Relaxed structures from a DFT study of AlCp adsorbed on Al-terminated D023-ZrAl3(110)

They can include metastable forms and reference structures, such as a clean host or a free molecule. Learned potentials proposed many of the starting structures, and made any amorphous part.

A slab (Al67C5H5Zr18), relaxed in rev-vdW-DF2 with the first 48 atoms held:
95
Lattice="12.1265 0 0 -0.2084 12.1247 0 0 0 25" pbc="T T F"
Al 6.063 0 6
Al 0.993 1.01 6
Al 8.05 2.021 6
Al 2.979 3.031 6
Al 10.036 4.042 6
Al 4.966 5.052 6
Al -0.104 6.062 6
Al 6.952 7.073 6
Al 1.882 8.083 6
Al 8.938 9.094 6
Al 3.869 10.104 6
Al 10.925 11.114 6
Al 3.529 0.505 7.417
Zr 10.662 1.439 7.417
Zr 5.437 2.602 7.417
Al 0.444 3.537 7.417
Al 7.502 4.546 7.417
Zr 2.508 5.481 7.417
Zr 9.41 6.644 7.417
Al 4.416 7.579 7.417
Al 11.474 8.588 7.417
Zr 6.481 9.523 7.417
Zr 1.256 10.685 7.417
Al 8.389 11.62 7.417
Al 6.063 0 8.834
Al 0.993 1.01 8.834
Al 8.05 2.021 8.834
Al 2.979 3.031 8.834
Al 10.036 4.042 8.834
Al 4.966 5.052 8.834
Al -0.104 6.062 8.834
Al 6.952 7.073 8.834
Al 1.882 8.083 8.834
Al 8.938 9.094 8.834
Al 3.869 10.104 8.834
Al 10.925 11.114 8.834
Zr 3.451 0.581 10.25
Al 10.584 1.516 10.25
Al 5.515 2.525 10.25
Zr 0.522 3.46 10.25
Zr 7.423 4.623 10.25
Al 2.43 5.558 10.25
Al 9.488 6.567 10.25
Zr 4.495 7.502 10.25
Zr 11.396 8.665 10.25
Al 6.403 9.599 10.25
Al 1.334 10.608 10.25
Zr 8.467 11.543 10.25
Al 8.047 2.016 11.592
Al 10.039 4.041 11.589
Al -0.104 6.059 11.589
Al 1.887 8.085 11.591
Al 3.87 10.114 11.57
Al 5.845 12.123 11.568
Al 1.004 1.026 11.725
Al 2.964 3.019 11.725
Al 4.98 5.066 11.722
Al 6.938 7.056 11.73
Al 8.954 9.108 11.728
Al 10.911 11.1 11.722
Zr 10.654 1.451 13.058
Zr 5.443 2.599 13.057
Zr 2.496 5.488 13.058
Zr 9.411 6.642 13.069
Zr 6.462 9.541 13.096
Zr 1.259 10.679 13.057
Al 3.463 0.569 13.428
Al 0.504 3.477 13.408
Al 7.449 4.583 13.364
Al 4.469 7.5 13.356
Al 11.438 8.638 13.362
Al 8.469 11.568 13.358
Al 6.075 0.064 14.195
Al 10.038 4.044 14.247
Al 12.019 6.059 14.247
Al 1.87 8.073 14.249
Al 3.806 10.09 14.201
Al 8.058 2.032 14.25
Al 0.994 1.024 14.556
Al 2.965 3.029 14.556
Al 4.985 5.065 14.559
Al 6.972 7.005 14.558
Al 9.01 9.071 14.553
Al 10.913 11.094 14.56
Al 6.346 9.692 15.797
H 5.34 11.967 17.461
H 3.961 9.646 17.594
C 5.769 10.976 17.594
H 7.975 11.384 17.629
C 5.042 9.753 17.658
C 7.157 10.669 17.685
C 5.981 8.689 17.801
C 7.287 9.257 17.827
H 5.742 7.63 17.858
H 8.221 8.704 17.896

A slab (Al67C5H5Zr18), relaxed in rev-vdW-DF2 with the first 48 atoms held:
95
Lattice="12.1265 0 0 -0.2084 12.1247 0 0 0 25" pbc="T T F"
Al 6.063 0 6
Al 0.993 1.01 6
Al 8.05 2.021 6
Al 2.979 3.031 6
Al 10.036 4.042 6
Al 4.966 5.052 6
Al -0.104 6.062 6
Al 6.952 7.073 6
Al 1.882 8.083 6
Al 8.938 9.094 6
Al 3.869 10.104 6
Al 10.925 11.114 6
Al 3.529 0.505 7.417
Zr 10.662 1.439 7.417
Zr 5.437 2.602 7.417
Al 0.444 3.537 7.417
Al 7.502 4.546 7.417
Zr 2.508 5.481 7.417
Zr 9.41 6.644 7.417
Al 4.416 7.579 7.417
Al 11.474 8.588 7.417
Zr 6.481 9.523 7.417
Zr 1.256 10.685 7.417
Al 8.389 11.62 7.417
Al 6.063 0 8.834
Al 0.993 1.01 8.834
Al 8.05 2.021 8.834
Al 2.979 3.031 8.834
Al 10.036 4.042 8.834
Al 4.966 5.052 8.834
Al -0.104 6.062 8.834
Al 6.952 7.073 8.834
Al 1.882 8.083 8.834
Al 8.938 9.094 8.834
Al 3.869 10.104 8.834
Al 10.925 11.114 8.834
Zr 3.451 0.581 10.25
Al 10.584 1.516 10.25
Al 5.515 2.525 10.25
Zr 0.522 3.46 10.25
Zr 7.423 4.623 10.25
Al 2.43 5.558 10.25
Al 9.488 6.567 10.25
Zr 4.495 7.502 10.25
Zr 11.396 8.665 10.25
Al 6.403 9.599 10.25
Al 1.334 10.608 10.25
Zr 8.467 11.543 10.25
Al 8.047 2.016 11.592
Al 10.039 4.042 11.589
Al -0.104 6.059 11.589
Al 1.887 8.085 11.591
Al 3.87 10.114 11.57
Al 5.845 12.123 11.568
Al 1.004 1.026 11.725
Al 2.964 3.02 11.725
Al 4.98 5.066 11.722
Al 6.938 7.056 11.73
Al 8.954 9.108 11.729
Al 10.911 11.1 11.722
Zr 10.655 1.451 13.058
Zr 5.443 2.599 13.057
Zr 2.497 5.488 13.058
Zr 9.411 6.643 13.069
Zr 6.463 9.542 13.096
Zr 1.26 10.679 13.057
Al 3.463 0.569 13.428
Al 0.504 3.478 13.408
Al 7.449 4.583 13.364
Al 4.47 7.5 13.358
Al 11.439 8.639 13.361
Al 8.47 11.569 13.357
Al 6.075 0.065 14.195
Al 8.058 2.034 14.25
Al 10.039 4.045 14.247
Al 12.02 6.059 14.247
Al 1.871 8.074 14.249
Al 3.806 10.091 14.2
Al 0.995 1.024 14.556
Al 2.966 3.03 14.556
Al 4.985 5.065 14.559
Al 6.973 7.006 14.559
Al 9.011 9.073 14.554
Al 10.914 11.094 14.559
Al 6.345 9.697 15.797
H 5.494 12.033 17.467
H 3.946 9.819 17.577
C 5.032 9.846 17.649
C 5.847 11.012 17.596
C 7.208 10.603 17.697
H 8.077 11.256 17.653
H 5.572 7.676 17.84
C 5.889 8.715 17.792
C 7.233 9.185 17.832
H 8.124 8.566 17.905

A slab (Al67C5H5Zr18), relaxed in rev-vdW-DF2 with the first 48 atoms held:
95
Lattice="12.1265 0 0 -0.2084 12.1247 0 0 0 25" pbc="T T F"
Al 6.063 0 6
Al 0.993 1.01 6
Al 8.05 2.021 6
Al 2.979 3.031 6
Al 10.036 4.042 6
Al 4.966 5.052 6
Al -0.104 6.062 6
Al 6.952 7.073 6
Al 1.882 8.083 6
Al 8.938 9.094 6
Al 3.869 10.104 6
Al 10.925 11.114 6
Al 3.529 0.505 7.417
Zr 10.662 1.439 7.417
Zr 5.437 2.602 7.417
Al 0.444 3.537 7.417
Al 7.502 4.546 7.417
Zr 2.508 5.481 7.417
Zr 9.41 6.644 7.417
Al 4.416 7.579 7.417
Al 11.474 8.588 7.417
Zr 6.481 9.523 7.417
Zr 1.256 10.685 7.417
Al 8.389 11.62 7.417
Al 6.063 0 8.834
Al 0.993 1.01 8.834
Al 8.05 2.021 8.834
Al 2.979 3.031 8.834
Al 10.036 4.042 8.834
Al 4.966 5.052 8.834
Al -0.104 6.062 8.834
Al 6.952 7.073 8.834
Al 1.882 8.083 8.834
Al 8.938 9.094 8.834
Al 3.869 10.104 8.834
Al 10.925 11.114 8.834
Zr 3.451 0.581 10.25
Al 10.584 1.516 10.25
Al 5.515 2.525 10.25
Zr 0.522 3.46 10.25
Zr 7.423 4.623 10.25
Al 2.43 5.558 10.25
Al 9.488 6.567 10.25
Zr 4.495 7.502 10.25
Zr 11.396 8.665 10.25
Al 6.403 9.599 10.25
Al 1.334 10.608 10.25
Zr 8.467 11.543 10.25
Al 6.073 0.002 11.57
Al 8.048 2.011 11.569
Al 10.031 4.039 11.591
Al -0.104 6.065 11.589
Al 1.879 8.083 11.589
Al 3.871 10.109 11.592
Al 1.007 1.025 11.722
Al 2.963 3.017 11.729
Al 4.98 5.068 11.729
Al 6.938 7.059 11.722
Al 8.954 9.105 11.725
Al 10.914 11.099 11.725
Zr 10.659 1.446 13.058
Zr 5.456 2.584 13.096
Zr 2.507 5.482 13.069
Zr 9.422 6.637 13.058
Zr 6.475 9.526 13.057
Zr 1.263 10.674 13.058
Al 3.45 0.556 13.357
Al 0.482 3.486 13.363
Al 7.449 4.625 13.357
Al 4.469 7.543 13.362
Al 11.414 8.647 13.408
Al 8.454 11.557 13.428
Al 8.113 2.036 14.198
Al 10.049 4.051 14.248
Al -0.101 6.066 14.247
Al 1.879 8.081 14.247
Al 3.86 10.092 14.249
Al 5.842 12.063 14.2
Al 1.006 1.03 14.559
Al 2.911 3.051 14.556
Al 4.944 5.123 14.556
Al 6.933 7.061 14.559
Al 8.953 9.096 14.556
Al 10.924 11.101 14.556
Al 5.595 2.464 15.799
H 7.434 0.788 17.459
H 4.791 0.246 17.622
C 6.639 1.518 17.598
H 7.747 3.471 17.602
C 5.246 1.232 17.675
C 6.805 2.93 17.669
C 4.55 2.47 17.818
C 5.513 3.518 17.816
H 3.472 2.593 17.889
H 5.302 4.583 17.884

A slab (Al67C5H5Zr18), relaxed in rev-vdW-DF2 with the first 48 atoms held:
95
Lattice="12.1265 0 0 -0.2084 12.1247 0 0 0 25" pbc="T T F"
Al 6.063 0 6
Al 0.993 1.01 6
Al 8.05 2.021 6
Al 2.979 3.031 6
Al 10.036 4.042 6
Al 4.966 5.052 6
Al -0.104 6.062 6
Al 6.952 7.073 6
Al 1.882 8.083 6
Al 8.938 9.094 6
Al 3.869 10.104 6
Al 10.925 11.114 6
Al 3.529 0.505 7.417
Zr 10.662 1.439 7.417
Zr 5.437 2.602 7.417
Al 0.444 3.537 7.417
Al 7.502 4.546 7.417
Zr 2.508 5.481 7.417
Zr 9.41 6.644 7.417
Al 4.416 7.579 7.417
Al 11.474 8.588 7.417
Zr 6.481 9.523 7.417
Zr 1.256 10.685 7.417
Al 8.389 11.62 7.417
Al 6.063 0 8.834
Al 0.993 1.01 8.834
Al 8.05 2.021 8.834
Al 2.979 3.031 8.834
Al 10.036 4.042 8.834
Al 4.966 5.052 8.834
Al -0.104 6.062 8.834
Al 6.952 7.073 8.834
Al 1.882 8.083 8.834
Al 8.938 9.094 8.834
Al 3.869 10.104 8.834
Al 10.925 11.114 8.834
Zr 3.451 0.581 10.25
Al 10.584 1.516 10.25
Al 5.515 2.525 10.25
Zr 0.522 3.46 10.25
Zr 7.423 4.623 10.25
Al 2.43 5.558 10.25
Al 9.488 6.567 10.25
Zr 4.495 7.502 10.25
Zr 11.396 8.665 10.25
Al 6.403 9.599 10.25
Al 1.334 10.608 10.25
Zr 8.467 11.543 10.25
Al 8.051 2.038 11.621
Al 10.041 4.04 11.586
Al 12.02 6.06 11.592
Al 1.885 8.085 11.592
Al 3.87 10.098 11.586
Al 5.838 12.122 11.621
Al 0.994 1.031 11.736
Al 2.966 3.018 11.728
Al 4.978 5.066 11.728
Al 6.932 7.072 11.736
Al 8.947 9.106 11.723
Al 10.913 11.107 11.724
Al 8.331 11.675 12.929
Zr 2.492 5.497 13.05
Zr 10.628 1.44 13.099
Zr 5.442 2.597 13.063
Zr 9.406 6.658 13.07
Zr 6.482 9.554 13.096
Zr 1.245 10.688 13.069
Al 3.453 0.577 13.414
Al 0.497 3.475 13.42
Al 7.427 4.624 13.415
Al 4.479 7.527 13.416
Al 11.394 8.666 13.416
Al 10.024 4.072 14.238
Al 12.021 6.073 14.245
Al 1.873 8.084 14.245
Al 3.844 10.115 14.239
Al 6.058 0.027 14.344
Al 8.021 2.033 14.345
Al 2.962 3.03 14.548
Al 4.966 5.071 14.547
Al 1.008 1.025 14.565
Al 6.935 7.061 14.562
Al 10.944 11.096 14.635
Al 8.96 9.082 14.654
Al 8.406 11.651 15.472
H 9.931 8.061 17.25
C 9.77 9.136 17.323
H 11.87 9.939 17.322
C 10.799 10.132 17.373
H 7.56 9.288 17.509
C 8.534 9.771 17.462
C 8.76 11.201 17.549
C 10.2 11.378 17.542
H 10.921 0.208 17.648
H 8.07 11.888 18.045
